Computed values

crystal	case	theory	remark	electron affinity χ [eV]
zirconium triselenide	freestanding sheet, ε_biax = -0.8% in plane	PBEsol	-	5.1
GeBi2Te4	sheet, -1% biaxial strain in its plane	HSEsol	doubtful	4.6
SbInSeTe2	freestanding sheet, using the SbBiSeTe2 cell parameters	HSEsol	doubtful	4.5
ordered Sb2Se2.5S0.5	freestanding sheet, uniaxial strain εyy = +0.8%, y in-plane and ⊥ shortest lattice vector	PBEsol	-	4.8
ordered W0.5Mo0.5SSe	freestanding sheet	PBE	doubtful	3.7
InGaSSe	sheet	PBEsol	doubtful	4.3
cadmium dibromide	freestanding sheet, using the CdCl2 cell parameters	PBE	-	3.8
stannic selenide	freestanding sheet	LDA	-	5.4
AuI	sheet	PBE	-	2.9
LaOBiS2	freestanding sheet, ε_biax = +1% in plane	HSE06@PBE	-	4.3
ordered Sn0.5Si0.5SSe	freestanding sheet, ε_biax = +6% in plane	PBEsol	doubtful	6.2
manganous chloride	freestanding sheet	WC	-	4.4
HfSSe	freestanding sheet	r2SCAN	-	5.1
gallium monosulfide	freestanding sheet	PBEsol+D3(BJ)	-	3.7
ordered W0.5Mo0.5S2	freestanding sheet, using the WMoSe4 cell parameters	HSE06	-	4.6
BiSbIBr5	freestanding sheet, ε_biax = +0.75% in plane	PBE	doubtful	4.4
ScSb3Se2Te4	freestanding sheet, uniaxial strain εyy = +1.2%, y in-plane and ⊥ shortest lattice vector	PBE	doubtful	4.1
WMo2S6	freestanding sheet, ε_biax = +1.6% in plane	PBEsol	-	4.3
MoSTe	freestanding sheet, uniaxial strain of +1% parallel to the shortest primitive vector	HSE06@PBE	doubtful	4.5
ordered In0.5Ga0.5S0.25Se0.75	freestanding sheet, ε_biax = -0.75% in plane	RPBE	doubtful	3.7
molybdenum(IV) selenide	freestanding sheet	HSE06@PBE	-	3.5
MnZnPCl	freestanding sheet	HSE03	not the ground state; doubtful	3.9
Sn3GeSe4	sheet	HSE06@PBE	doubtful	3.3
WSeTe	freestanding sheet, uniaxial strain of +1% parallel to the shortest primitive vector	r2SCAN	-	3.7
ordered W0.5Mo0.5Se2	freestanding sheet, ε_biax = +2% in plane	HSE06	-	4.0
AgP2BiSe6	freestanding sheet, ε_biax = +1.5% in plane	PBE	-	4.3
stannous selenide	freestanding sheet, using the GeSe cell parameters	HSE06@PBE	-	3.0
ordered GaTe0.25Se0.25S0.5	freestanding sheet, ε_biax = +4% in plane	r²SCAN+D3(BJ)	doubtful	4.5
BiAsSe2Te	sheet	revPBE+D3(BJ)	doubtful	4.5
HfTiS4	sheet, +3% biaxial strain in its plane	revTPSS	-	5.7
antimony(III) iodide	freestanding sheet, ε_biax = -0.8% in plane	LDA	-	3.8
Bi3SbSe2Te4	freestanding sheet, ε_biax = +0.75% in plane	RPBE	doubtful	4.7